Within r²SCAN, Ga₅AgSc₃ (space group P-62m, No. 189) is found to have an intrinsic resistivity at 300 K of 68.0 uOhm cm. NbMo7 (space group P4/mmm) was studied in r²SCAN, where its intrinsic resistivity at 300 K equals 6.8 uOhm cm.